DFT results

1. PtSnV2Se8 in C2/m, sheet, 1 layer: rVV10 mean distance to the closest neighbouring atom 2.572 Å, vertical distance between the top and bottom atoms 3.089 Å, length of lattice vector a 7.224 Å, unit cell dimension b 12.98 Å
2. Ru2PtNi in R3m, (11-20) surface, 8.0 Å film: SOGGA electronic DOS in a window of about ±0.2 eV centered on the Fermi energy 1.512 states/eV per atom